Simulation summary

V_O with 2 N substituting for 2 adjacent O, near the amorphous Al2O3/amorphous SiO2 interface, 0.6 Å deep in a-Al2O3, measured from interface 1 / HISS (remark: one site in one model; involves a charge at which two N have bonded as N2 or its anion; the defect moves or rebonds away from this site; includes a wider rearrangement of the stack; an unsure charge correction; the same calculation in HSE06 missed its lab check) / transition level above valence band of amorphous Al2O3 (+3/0) 2.34 eV
vapor-phase ligand metathesis of MoOCl3 with SiH2Cl2 giving MoH(O)Cl2 and SiHCl3 / transition-state theory with Eckart tunneling on PW6B95-D3(BJ)//ωB97X-D3(BJ) (remark: not checked against measurements) / log10 of the rate constant in cm³ molecule⁻¹ s⁻¹ (100 °C, high-pressure limit) -22.2 / log10 of the rate constant in cm³ molecule⁻¹ s⁻¹ (200 °C, high-pressure limit) -20.9 / log10 of the rate constant in cm³ molecule⁻¹ s⁻¹ (300 °C, high-pressure limit) -20.0 / log10 of the rate constant in cm³ molecule⁻¹ s⁻¹ (400 °C, high-pressure limit) -19.3